First-principles data

Within r2SCAN+rVV10, monoclinic AlNbIrTe$_5$ [P2$_1$/m, no. 11] is found to have a volume per atom of 28 Å³ per atom.
orthorhombic TaNb$_2$N$_5$ [Cmc2$_1$, no. 36] was studied in r2SCANh, where its volume per atom equals 13 Å³ per atom.
Within r2SCAN+U, orthorhombic Cu$_3$WO$_5$ [Amm2, no. 38] is found to have a volume per atom of 13 Å³ per atom.
Within r²SCAN, monoclinic La$_2$NbO$_4$ [Cm, no. 8] is found to have a volume per atom of 16 Å³ per atom.